Simulation summary

OH-terminated amorphous SiO2 (4.1 OH nm⁻²), reaction [C2H3O2]* + Hf(MeCp)2Me(OMe) → Me* + [C2H3O2]Hf(MeCp)2(OMe) (Hf(MeCp)2Me(OMe) = methoxo(methyl)bis(methylcyclopentadienyl)hafnium) at a full inhibitor layer of acetic acid (bound by AcOH + OH* → C2H3O2* + H2O; 3.4 per nm²), at a gas pressure of 10 Pa, in a 1.45 nm² simulation cell / transition-state theory on ωB97M-V//r2SCAN+rVV10 (remark: not checked against measurements; an unconfirmed saddle; one patch of a glass that a learned potential made; the separated products may be too high; the slab has a lower form; with estimated vibrations) / log10 of the net rate per site in s⁻¹, ignoring competing reactions (150 °C) -14.9 / log10 of the net rate per site in s⁻¹, ignoring competing reactions (250 °C) -12.7 / log10 of the net rate per site in s⁻¹, ignoring competing reactions (350 °C) -11.2